First-principles data

1. FrPdH (Cmcm, #63): DFT-PBEsol formation energy -0.20 eV per atom
2. CuBrCl (P2₁/m, #11): r2SCAN+D3(BJ) (remark: doubtful) formation energy -0.67 eV per atom